polar orthorhombic (Pca21) ZrO2 with Eu on 12.5% of the cation sites and compensating vacancies on 3.12% of the O sites, stress-free, one quasi-random Zr28Eu4O62 cell, single domain, axis 1 the long one and 3 along the polarization as counted from fluorite
functional: r2SCAN+rVV10
remark: not checked against measurements; a more distorted form of the stress-free polar phase is lower
piezoelectric constant d31: 2.1 pm/V
piezoelectric constant d32: -3.1 pm/V
piezoelectric constant d15: 0.7 pm/V
piezoelectric constant d24: 12.5 pm/V